Simulation summary

compound & space group & case & method & remark & highest-frequency Γ mode without LO–TO splitting [1/cm] \\
\hline
cubic CaPt4Ag & F-43m, no. 216 & - & DFT-PBEsol & without LO-TO splitting & 251 \\
L12 TiAl3 & Pm-3m, no. 221 & -3% uniaxial strain along [110], other dimensions held & PET-MAD-S 1.6 (machine-learned potential) & without LO-TO splitting & 396 \\